According to the Bethe-Salpeter equation (on r²SCAN's bands), Ba2Cl4O4 (Pmn21, #31) (gap: HSE06) has a lowest singlet exciton binding energy from the Bethe–Salpeter equation of 1.706 eV.

At the r²SCAN+U level, Cs5K2Fe2F11 (I4mm) shows a net spin moment of 0.00 Bohr magnetons per atom.